Computed values

crystal  space group  system  functional  remark  result
one Cu atom on free-standing graphene with a 21.8° tilt boundary of pentagons and heptagons  -  -  RPBE on r²SCAN+rVV10 geometries  the same calculation in r2SCAN+rVV10 missed its lab check  E_sheet + E_free atom − E_sheet+atom at the most stable site 0.22 eV; energy at the top of the pass-through barrier, relative to the atom far from the sheet 4.94 eV; relative energy of the deepest site (zero: adatom on pristine sheet) -0.32 eV; saddle-point energy for permeation through the sheet, relative to an adatom on the pristine sheet 4.84 eV
amorphous In-Ga-Zn oxide (In:Ga:Zn = 3:1:1)  -  O atom (bonded to 3 In and 1 Zn at 1.95 to 2.45 Å), defect-free, quenched sample 2  LAK on r²SCAN geometries  such values missed their lab check; a learned potential made the glass  ¹⁷O quadrupole coupling constant (C_Q) 1.62 MHz
indium gallium zinc oxide (ZnInGaO4)  R3m  erbium substitutional on gallium, ordered model, neutral, 1e20 defects/cm³  HSE06 (partly with r²SCAN force constants) + T-matrix and Boltzmann transport  the same calculation in r2SCAN missed its lab check; the real, disordered material conducts heat much less well  mean phonon scattering rate at 0.5 THz due solely to defect-induced IFC changes 0.0030 ns⁻¹; mean phonon scattering rate at 1 THz due solely to defect-induced IFC changes 0.050 ns⁻¹; mean phonon scattering rate at 1.5 THz due solely to defect-induced IFC changes 0.31 ns⁻¹; mean phonon scattering rate at 2 THz due solely to defect-induced IFC changes 1.7 ns⁻¹; mean phonon scattering rate at 3 THz due solely to defect-induced IFC changes 29 ns⁻¹; mean phonon scattering rate at 4 THz due solely to defect-induced IFC changes 28 ns⁻¹
gold (Au)  Fm-3m  exchange of a solute Sb atom with a neighboring Au vacancy, 2.92 Å jump with fractional vector 0, 0.5, 0.5  r²SCAN + a wind-force scattering model  this method missed its lab check  wind effective valence times resistivity, K, with the current parallel to the atomic jump (negative sign for a wind force along the electron flow) -492 μΩ cm